ordered Cd₀.₅Zn₀.₅S (P4̄m2), point defect V_Zn[0]
functional: r2SCAN+rVV10
net moment change per monovacancy (ΔM_vac): 0.00 Bohr magnetons